* NiGe in C2/m, (31-2) surface, ending in 2 Ge over Ni: r2SCAN half the trace of the surface stress tensor (tensile positive) 2.6 N/m